Simulation summary

transition-state theory on r2SCAN+rVV10 predicts that the reaction Ru(tmm)(CO)3 → Ru(tmm)(CO)2* + CO* (Ru(tmm)(CO)3 = tricarbonyl(trimethylenemethane)ruthenium) at a full inhibitor layer of phenylphosphonic acid (bound by PhPO3H2 → PC6H6O3* + ½ H2; 4.5 per nm²) on pristine TiN(100) (lateral cell area 1.78 nm², under 10 Pa of gas) (remark: not checked against measurements; from a constrained structure, not a true saddle; its electronic state is in doubt; with estimated vibrations) has a Arrhenius activation energy of the reaction from the adsorbed state (250 °C) of 4.15 eV, a log10 of the prefactor of the reaction from the adsorbed state in s⁻¹ (250 °C) of 11.3 and a log10 of the rate constant of the reaction from the adsorbed state in s⁻¹ (250 °C) of -28.7.
HSE06-D3(BJ)//r2SCAN+rVV10 gives HfCl4 adsorbed on a full inhibitor layer of (dimethylamino)dimethyl(octyl)silane (bound by SiMe2(nOct)(NMe2) + H* → SiC10H23* + C2H7N; 2.8 per nm²), less one molecule per cell, on amorphous SiO₂ with 4.1×10¹⁴ OH/cm² (1.45 nm² supercell) (remark: not checked against measurements; one patch of a glass that a learned potential made; the reference layer relaxed to a lower form; the slab has a lower form) a molecular adsorption energy (negative if bound) of -1.08 eV.
transition-state theory on rev-vdW-DF2//r2SCAN+rVV10 gives the reaction C5H7N2* + H2 → IMe + H* at a full inhibitor layer of 1,3-dimethylimidazol-2-ylidene (bound by IMe → C5H7N2* + ½ H2; 3.4 per nm²) on clean (110) facet of W (lateral cell area 1.48 nm², under 10 Pa of gas) (remark: r2SCAN+rVV10 missed its lab check on layers' densities and losses; the loss may only thin the layer; the saddle may be that of another motion) a log10 of the net rate per site in s⁻¹, ignoring competing reactions (150 °C) of -9.8, a log10 of the net rate per site in s⁻¹, ignoring competing reactions (250 °C) of -6.3, a log10 of the net rate per site in s⁻¹, ignoring competing reactions (350 °C) of -3.9 and a log10 of the net rate per site in s⁻¹, ignoring competing reactions (450 °C) of -2.2.
optB88-vdW//r2SCAN+rVV10 predicts that the reaction O-H* + Ru(tmm)(CO)3 → O-Ru(CO)3(tmm·H)* (Ru(tmm)(CO)3 = tricarbonyl(trimethylenemethane)ruthenium) at a full inhibitor layer of (dimethylamino)trimethylsilane (bound by SiMe3(NMe2) + H* → SiC3H9* + C2H7N; 3.3 per nm²), less one molecule per cell, on Si₀.₅Ge₀.₅(100) with OH on each dimer's Si and H on its Ge, on alternate sides of the row (1.22 nm² supercell) (remark: not checked against measurements; one random arrangement of the alloy) has a transition-state energy (relative to the separated reactants) of 0.65 eV, an activation barrier (from the adsorbed state) of 1.39 eV, a shift of the transition-state energy by the inhibitor (inhibited less uninhibited surface, each at its best site) of 0.42 eV and a reaction energy (from the separated reactants to the adsorbed products) of -0.28 eV.
optB88-vdW//r2SCAN+rVV10 gives H2O adsorbed on a full inhibitor layer of aniline (bound by aniline → C6H6N* + H*; 4.5 per nm²) on clean (001) surface of C54-TiSi₂ (1.57 nm² supercell) (remark: r2SCAN+rVV10 missed its lab check on layers' densities and losses; the slab has a lower form) a molecular adsorption energy (negative if bound) of -0.80 eV.
ωB97M-V//r2SCAN+rVV10 gives the reaction O-H* + MoO2(acac)2 → O-MoO2(acac)* + Hacac (MoO2(acac)2 = bis(acetylacetonato)dioxomolybdenum) at a full inhibitor layer of acetylacetone (enol) (bound by Hacac + OH* → C5H7O2* + H2O; 3.6 per nm²), less one molecule per cell, on amorphous Al2O3 with 7.2 OH per nm² (1.11 nm² cell) (remark: not checked against measurements; one patch of a glass that a learned potential made; the inhibitors move aside, over an unknown barrier; the slab has a lower form) a reaction energy (from the separated reactants to the adsorbed products) of -0.44 eV and a reaction energy (from the separated reactants to the separated products) of 0.17 eV.
r2SCAN+rVV10 predicts that the reaction Ru(PhEt)* + H2 → Ru(H2)* + PhEt (with the co-reactant's H-H bond parted) on amorphous Si3N4 with 4.3 NH2 and 4.3 NH per nm², carrying the product of Ru(PhEt)(Et-chd) → Ru(PhEt)* + Et-chd (1.16 nm² cell) (remark: not checked against measurements; a lower path may exist; from a constrained structure, not a true saddle; its edge-sharing tetrahedra may be unusually reactive; one patch of a glass that a learned potential made; the precursor's own reaction is doubtful; the reference surface relaxed to a lower form; the slab has a lower form; the surface rearranged as it relaxed) has a transition-state energy (relative to the separated reactants) of 0.66 eV.
transition-state theory on r2SCAN+rVV10 predicts that the reaction NiCp2 → C10H9Ni* + H* (by C-H scission; NiCp2 = bis(cyclopentadienyl)nickel) at a full inhibitor layer of aniline (bound by aniline → C6H6N* + ½ H2; 1.9 per nm²), less one molecule per cell, on clean (0001) facet of Ru (lateral cell area 1.57 nm², under 10 Pa of gas) (remark: not checked against measurements; a higher saddle may lie on the way; assumes that the H is carried off; with estimated vibrations) has a log10 of the net rate per site in s⁻¹, ignoring competing reactions (150 °C) of 4.3, a log10 of the net rate per site in s⁻¹, ignoring competing reactions (250 °C) of 4.2 and a log10 of the net rate per site in s⁻¹, ignoring competing reactions (350 °C) of 4.2.
r2SCAN+rVV10 predicts that the reaction CoCp(CO)2 → Co(C5H5)(CO)* + CO* (CoCp(CO)2 = dicarbonyl(cyclopentadienyl)cobalt) at a full inhibitor layer of acetylacetone (enol) (bound by Hacac → C5H7O2* + ½ H2; 2.7 per nm²), less one molecule per cell, on bare Co(0001) (1.47 nm² cell) (remark: not checked against measurements; from a constrained structure, not a true saddle) has a transition-state energy (relative to the separated reactants) of -1.85 eV, an activation barrier (from the adsorbed state) of 0.43 eV and a shift of the transition-state energy by the inhibitor (inhibited less uninhibited surface, each at its best site) of 0.67 eV.
transition-state theory on optB88-vdW//r2SCAN+rVV10 predicts that tetrakis(dimethylamido)hafnium adsorbed on a full inhibitor layer of 1,3-diisopropylimidazol-2-ylidene (bound by IiPr → IiPr*; 1.3 per nm²) on clean (111) facet of Cu (lateral cell area 1.48 nm², under 10 Pa of gas) (remark: not checked against measurements; with estimated vibrations) has a log10 of the equilibrium fractional coverage by the intact molecule, ignoring reactions (250 °C) of -5.1.
transition-state theory on optB88-vdW//r2SCAN+rVV10 (no better than guessing on published processes) gives the initial uptake of tetrakis(ethylmethylamido)hafnium with no inhibitor on pristine Ru(0001) compared to a-HfO₂ with a surface OH density of 6.7 per nm² (gas-phase precursor at a pressure of 10 Pa) (remark: r2SCAN+rVV10 missed its lab check on sticking probabilities; first steps on ideal surfaces, not a film's selectivity; one patch of a glass that a learned potential made; this approach missed its lab check on selectivity; uptake on HfO2 may be too high; uptake on Ru(0001) may be too high) a log10 of the uptake rate on Ru(0001) over that on HfO2 (150 °C) of 0.0, a log10 of the uptake rate on Ru(0001) over that on HfO2 (250 °C) of 0.0 and a log10 of the uptake rate on Ru(0001) over that on HfO2 (350 °C) of 0.0.
optB88-vdW//r2SCAN+rVV10 gives the reaction [C2H6N]* + MoO2Cl2 → Cl* + [C2H6N]MoO2Cl at a full inhibitor layer of (dimethylamino)trimethylsilane (bound by SiMe3(NMe2) + F* → C2H6N* + SiC3H9F; 2.5 per nm²), less one molecule per cell, on fluorine-functionalized amorphous HfO₂ at a coverage of 6.7 F/nm² (1.19 nm² supercell) (remark: not checked against measurements; one patch of a glass that a learned potential made; the slab has a lower form) a transition-state energy (relative to the separated reactants) of 0.90 eV and an activation barrier (from the adsorbed state) of 2.19 eV.
optB88-vdW//r2SCAN+rVV10 gives MoO2Cl2 adsorbed on a full inhibitor layer of aniline (bound by aniline → C6H6N* + ½ H2; 3.0 per nm²), less one molecule per cell, on bare Rh(111) (0.99 nm² cell) (remark: not checked against measurements; its electronic state is in doubt; r2SCAN+rVV10's magnetism here may be an artefact) a molecular adsorption energy (negative if bound) of -2.33 eV.
HSE06-D3(BJ)//r2SCAN+rVV10 gives the reaction [C4H9S]* + MoCl5 → Cl* + [C4H9S]MoCl4 at a full inhibitor layer of butanethiol (bound by BuSH + NH2* → C4H9S* + NH3; 3.4 per nm²), less one molecule per cell, on silicon (100)-(2×1) surface in which every dimer carries one NH₂ group and one hydrogen atom (NH₂ always on the same side of the row) (1.18 nm² supercell) (remark: not checked against measurements; its electronic state is in doubt) a reaction energy (from the separated reactants to the adsorbed products) of -1.37 eV.
rev-vdW-DF2//r2SCAN+rVV10 gives the reaction Si2H6 → SiH2(SiH3)* + H* on H-terminated Ge(100)-(2×1), one H per surface dimer atom (1.28 nm² supercell) (remark: not checked against measurements) a reaction energy (from the separated reactants to the adsorbed products) of -0.25 eV.
transition-state theory on rev-vdW-DF2//r2SCAN+rVV10 gives H2 adsorbed on wurtzite CoO(0001) with 5.7 bridging OH per nm² (a model of cobalt's native oxide), carrying the product of O-H* + RuCpEt(CO)2 → O-RuEt(CO)2* + CpH (lateral cell area 1.40 nm², under 10 Pa of gas) (remark: not checked against measurements; this method nearly closes the oxide's gap) a log10 of the equilibrium fractional coverage by the intact molecule, ignoring reactions (250 °C) of -8.2.
optB88-vdW//r2SCAN+rVV10 gives tetrakis(dimethylamido)hafnium adsorbed on a full inhibitor layer of butanethiol (bound by BuSH → C4H9S* + ½ H2; 5.0 per nm²), less one molecule per cell, on (110) face of molybdenum with a half monolayer of atomic oxygen adsorbed in threefold hollow positions (2×1 periodicity) (1.82 nm² supercell) (remark: not checked against measurements; the reference layer relaxed to a lower form) a molecular adsorption energy (negative if bound) of -0.94 eV.
r2SCAN+rVV10 predicts that the reaction Ru(tmm)(CO)3 → Ru(tmm)(CO)2* + CO (Ru(tmm)(CO)3 = tricarbonyl(trimethylenemethane)ruthenium) at a full inhibitor layer of pyridine (bound by pyridine → pyridine*; 1.9 per nm²), less one molecule per cell, on disordered RuO2 layer on Ru(0001), with 3.8 OH per nm² (a model of ruthenium's native oxide) (1.57 nm² cell) (remark: not checked against measurements; from a constrained structure, not a true saddle; one patch of a glass that a learned potential made; the products lie above the transition state) has a transition-state energy (relative to the separated reactants) of -0.17 eV and a shift of the transition-state energy by the inhibitor (inhibited less uninhibited surface, each at its best site) of -0.49 eV.
transition-state theory on r2SCAN+rVV10 predicts that MoO2Cl2 adsorbed on a full inhibitor layer of bis(dimethylamino)dimethylsilane (bound by SiMe2(NMe2)2 + H* → SiC4H12N* + C2H7N; 2.0 per nm²) on OH-terminated a-MoO₃ (4.1 OH/nm²) as a model for molybdenum native oxide (lateral cell area 1.46 nm², under 10 Pa of gas) (remark: not checked against measurements; one patch of a glass that a learned potential made; with estimated vibrations) has a log10 of the equilibrium fractional coverage by the intact molecule, ignoring reactions (400 °C) of -8.5.
transition-state theory on optB88-vdW//r2SCAN+rVV10 predicts that the reaction Ru(cymene)(chd) → Ru(cymene)* + chd (Ru(cymene)(chd) = (1,3-cyclohexadiene)(p-cymene)ruthenium) on amorphous TiO₂ with 4.1×10¹⁴ OH/cm² (lateral cell area 1.46 nm², under 10 Pa of gas) (remark: r2SCAN+rVV10 missed its lab check on sticking probabilities; a higher saddle may lie on the way; a lower path may exist; a spin crossing wasn't calculated; one patch of a glass that a learned potential made; the saddle covers only part of the step) has a log10 of the net rate per site in s⁻¹, ignoring competing reactions (150 °C) of -7.9, a log10 of the net rate per site in s⁻¹, ignoring competing reactions (250 °C) of -4.0, a log10 of the net rate per site in s⁻¹, ignoring competing reactions (350 °C) of -3.3 and a log10 of the net rate per site in s⁻¹, ignoring competing reactions (450 °C) of -2.9.
optB88-vdW//r2SCAN+rVV10 predicts that bis(ethylcyclopentadienyl)ruthenium adsorbed on a full inhibitor layer of butanethiol (bound by BuSH + OH* → C4H9S* + H2O; 5.5 per nm²) on hydroxylated (0001) surface of wurtzite ZnO with 5.6 bridging OH groups per nm² (1.44 nm² supercell) (remark: not checked against measurements; the polar slab has an unscreened field) has a molecular adsorption energy (negative if bound) of -0.66 eV.